DFT results

When monoclinic double perovskite NiSr2TeO6 is calculated with DFT (PBEsol), the avg. NN distance at the Ni site (6 neighbors) is 2.050 Å.

We ran SCAN on orthorhombic Rh2ReYSi2 (Cmmm, no. 65) (remark: doubtful: it includes the strain energy of another functional's geometry) and found that its enthalpy of formation is -0.8 eV atom⁻¹.

We ran SCAN on wurtzite SiGe (P63mc) (remark: doubtful: it includes the strain energy of another functional's geometry) and found that its energy relative to the P3m1 phase is 7.07 meV/atom.

We ran PET-OMat-S (machine-learned potential) on monoclinic Al3CuAg (P2/m, no. 10) and found that its volume per atom is 17 Å3/atom.

We ran EAM (force field) on tetragonal MoTa3 (P4/mmm, no. 123) (-2.25% biaxial strain in the (001) plane, other dimensions held) (remark: without LO-TO splitting) and found that its highest Γ-point phonon frequency is 217 cm-1.

We ran SevenNet-l3i5+D3(BJ) (machine-learned potential) on RbLiTaNbO6 (R3m) (remark: without LO-TO splitting) and found that its highest Γ-point phonon frequency is 903 cm-1.

We ran DFT (PBE) on tetragonal CoIrSi2 (P4/mmm, no. 123) (remark: without LO-TO splitting) and found that its highest Γ-point phonon frequency is 432 cm-1.

We ran LDA (VWN) on Al4PAs2Sb (Pmm2) (+1.6% uniaxial strain along [100]) and found that its theoretical smallest direct gap is 0.776 eV.